First-principles data

Q: What does vdW-DF2 give for Zr(NEtMe)4 adsorbed on bare TiN(111), ending in Ti (coverage 0.68 per nm², intact) (remark: at best metastable, as a reacted form is lower in r2SCAN+rVV10)?
A: The minimum N-Ti distance between adsorbate N and surface Ti is 2.31 Å.